| Crystal | Case | Functional | Remark | ¹⁷O quadrupole coupling C_Q (eQV_zz/h) [MHz] |
|---|---|---|---|---|
| amorphous InGaZnO4 quenched at 270 K/ps | O atom (bonded to 1 In, 1 Ga and 1 Zn at 1.82 to 2.11 Å), defect-free, melt-quenched sample 8 | r2SCAN with semicore states | such values missed their lab check; a learned potential made the glass; the sign means little, as η is near 1 | 2.38 |